HfSSe in C2/m, applied [010]–[001] shear of +2.25% by PBE+D3(BJ) => hole eff. mass (directional harmonic avg.) 0.257 mₑ, energy relative to the unstrained structure 1.943 meV per atom, shear component of the stress tensor 1.201 GPa
Zn4S3O in Cm, +2.4% biaxial strain in the (010) plane, other dimensions held by PBE+D3(BJ) => hole eff. mass (directional harmonic avg.) 0.367 mₑ, energy relative to the unstrained structure 11.25 meV per atom, half-trace of the in-plane stress tensor (compression negative) 4.205 GPa
Ga3AlB2N6 in Cm by DFT-r2SCAN => hole eff. mass (directional harmonic avg.) 0.655 mₑ
ordered In₀.₂₅Ga₀.₇₅Te in P3m1 by PBE+D3 (remark: doubtful: the gap is so narrow that the bands may be inverted) => hole eff. mass (directional harmonic avg.) 0.102 mₑ
In2Ga3As5 in C2 by DFT-r2SCAN => hole eff. mass (directional harmonic avg.) 0.089 mₑ
InBN2 in R3m by DFT (LDA) => hole eff. mass (directional harmonic avg.) 0.384 mₑ
WMoS3Te in P3m1 by DFT (LDA) => hole eff. mass (directional harmonic avg.) 0.828 mₑ
ordered Ge₀.₁Si₀.₉ in I4̄ by DFT-r2SCAN => hole eff. mass (directional harmonic avg.) 0.211 mₑ
ScIn2BN4 in P3m1 by DFT (LDA) => hole eff. mass (directional harmonic avg.) 0.709 mₑ
YKF₄ in R3̄m by LDA (VWN) (remark: doubtful) => hole eff. mass (directional harmonic avg.) 4.101 mₑ
PbGeSSe in R3m by mBJ => hole eff. mass (directional harmonic avg.) 0.121 mₑ
ordered InTe₀.₁₂₅S₀.₁₂₅Se₀.₇₅ in Cm, under biaxial strain of -0.8% in the (100) plane by DFT-r2SCAN => hole eff. mass (directional harmonic avg.) 0.261 mₑ